Simulation summary

Task: estimate the r²SCAN result for Li2PtF6 (lithium platinum fluoride) in P42/mnm, #136.
Answer: rms atomic displacement of lithium per Cartesian direction at 0 K 0.088 Å, rms atomic displacement of platinum per Cartesian direction at 0 K 0.030 Å and rms atomic displacement of fluorine per Cartesian direction at 0 K 0.062 Å

Q: What does r2SCAN+U give for Mg6CoO8 (magnesium cobalt oxide) in Fm-3m, #225?
A: The magnetic moment per atom is 0.0 μB/atom.

Q: What does r2SCAN+SOC give for valence-band holes in monoclinic ZrO2 in P21/c, #14?
A: The thermopower at 300 K for a doping level of 1e+18 cm⁻³ is 687 μV K⁻¹, the thermopower at 300 K for a doping level of 1e+19 cm⁻³ is 488 μV K⁻¹, the thermopower at 300 K for a doping level of 1e+20 cm⁻³ is 293 μV K⁻¹ and the thermopower at 300 K for a doping level of 1e+21 cm⁻³ is 106 μV K⁻¹.

Task: estimate the r²SCAN result for YbBi2O4Cl in P4/mmm (at 300 K).
Answer: phonon thermal conductivity in the a direction inside one 100 nm grain 7.6 W/mK, κ_L ∥ b (within one 100 nm grain) 7.6 W/mK and intragranular κ_lat along the c axis (grain size 100 nm) 0.88 W/mK

Task: estimate the HSE06+SOC result for holes in CdInAsS in R3m.
Answer: maximum PF/τ at 300 K with a Seebeck coefficient of at least 100 μV/K in magnitude 3.5 ×10¹⁰ W/(m K² s) and maximum PF/τ at 600 K with a Seebeck coefficient of at least 100 μV/K in magnitude 14 ×10¹⁰ W/(m K² s)

Q: What does HSE06+SOC give for free carriers (electrons) in β-HfNBr in R-3m, #166?
A: The thermopower at 900 K for a doping level of 1e+18 cm⁻³ is -683 μV K⁻¹, the thermopower at 900 K for a doping level of 1e+19 cm⁻³ is -485 μV K⁻¹, the thermopower at 900 K for a doping level of 1e+20 cm⁻³ is -286 μV K⁻¹ and the thermopower at 900 K for a doping level of 1e+21 cm⁻³ is -95 μV K⁻¹.

Task: estimate the HSE06+SOC result for SrSnTe2 (strontium tin telluride) in P4/mmm, #123.
Answer: intrinsic charge-carrier density (n_i, 300 K) 1.1e+14 cm⁻³, intrinsic charge-carrier density (n_i, 600 K) 4.9e+16 cm⁻³ and intrinsic charge-carrier density (n_i, 900 K) 6.8e+17 cm⁻³

Task: estimate the r2SCAN+rVV10 result for MnN2Se2 in C2/m, #12 (remark: may be too low, without LO-TO splitting).
Answer: maximum phonon frequency 2400 cm^-1